First-principles data

## amorphous indium gallium zinc oxide with an atomic ratio of In:Ga:Zn = 2:3:1, O atom (bonded to 2 In and 1 Zn; 2.40 Å from the defect) at an O vacancy (charge +2; the missing O was bonded to 2 In and 1 Ga; nearest metals In at 2.1 Å, In at 2.4 Å, Ga at 2.8 Å, Ga at 3.1 Å and Zn at 3.3 Å)
DFT (r2SCAN) results
remark: such values missed their lab check; a learned potential made the glass; includes a lasting rearrangement of the glass
¹⁷O quadrupolar coupling constant C_Q: 5.32 MHz
EFG asymmetry parameter η: 0.53

## amorphous indium gallium zinc oxide with an atomic ratio of In:Ga:Zn = 3:1:1, O atom (bonded to 4 In; 2.68 Å from the defect) at an O vacancy with one H 3.9 Å away (charge +1; as H on metal; the missing O was bonded to 1 In and 3 Zn; the metals nearest to the vacant site are Zn at 2.0 Å, Zn at 2.1 Å, Zn at 2.4 Å, In at 2.5 Å and In at 3.0 Å)
DFT (r2SCAN) results
remark: such values missed their lab check; a learned potential made the glass
¹⁷O quadrupolar coupling constant C_Q: -2.30 MHz
EFG asymmetry parameter η: 0.35

## amorphous In-Zn-O with In:Zn = 5:1, O atom (bonded to 3 In and 1 Zn; 3.52 Å from the defect) at interstitial H (charge -1; as H on metal; nearest metals Zn at 1.7 Å, In at 1.9 Å, In at 2.3 Å, In at 3.1 Å and In at 3.4 Å)
HSE06 on r²SCAN geometries results
remark: such values missed their lab check; a learned potential made the glass; usually not the lowest form at this charge
¹⁷O quadrupolar coupling constant C_Q: 3.42 MHz

## amorphous In-Ga-Zn oxide (In:Ga:Zn = 1:1:4), O atom (bonded to 1 Ga and 2 Zn; to 1 Ga and 3 Zn without the defect; 2.90 Å from the defect) at an O vacancy with one H 3.6 Å away (charge -1; as H on metal; the missing O was bonded to 2 In and 2 Zn; the metals nearest to the vacant site are In at 1.8 Å, In at 2.1 Å, Zn at 2.3 Å, Zn at 2.4 Å and In at 3.5 Å)
LAK on r²SCAN geometries results
remark: such values missed their lab check; a learned potential made the glass; it may ionize in a larger cell; metals trap two of the electrons, and in HSE06 such forms are almost never as stable as charge +1; the sign means little, as η is near 1
¹⁷O quadrupolar coupling constant C_Q: 3.86 MHz

## amorphous indium gallium zinc oxide with an atomic ratio of In:Ga:Zn = 1:4:1, O atom (of a hydroxyl; neighbours Ga at 2.03 Å (which has 5 O), Ga at 2.06 Å (5 O), In at 2.49 Å (5 O); H at 0.983 Å; 0.98 Å from the defect) at interstitial H (charge -1; as a hydroxyl; nearest metals Ga at 2.4 Å, Ga at 2.5 Å, Ga at 2.6 Å, Ga at 3.0 Å and In at 3.1 Å)
HSE06 on r²SCAN geometries results
remark: such values missed their lab check; a learned potential made the glass; metals trap two of the electrons, and in HSE06 such forms are almost never as stable as charge +1
¹⁷O quadrupolar coupling constant C_Q: -5.78 MHz
EFG asymmetry parameter η: 0.30

## In2O3 with an amorphous structure, O atom (bonded to 4 In; 3.10 Å from the defect) at an O vacancy holding one H (charge +1; as H on metal; the missing O was bonded to 4 In; nearest metals In at 2.0 Å, In at 2.4 Å, In at 2.5 Å, In at 2.6 Å and In at 3.4 Å)
HSE06 on r²SCAN geometries results
remark: such values missed their lab check; a learned potential made the glass
¹⁷O quadrupolar coupling constant C_Q: -1.84 MHz

## amorphous Ga-Zn-O with Ga:Zn = 1:1, O atom (bonded to 2 Ga and 1 Zn at 1.82 to 2.01 Å), defect-free, quenched sample 3
HSE06 on r²SCAN geometries results
remark: such values missed their lab check; a learned potential made the glass
¹⁷O quadrupolar coupling constant C_Q: 5.97 MHz

## amorphous In-Ga-O with In:Ga = 1:5, O atom (bonded to 2 Ga at 1.81 to 1.83 Å) (the lower in coupling of 2 such), defect-free, quenched sample 6
HSE06 on r²SCAN geometries results
remark: such values missed their lab check; a learned potential made the glass; the sign means little, as η is near 1
¹⁷O quadrupolar coupling constant C_Q: -5.09 MHz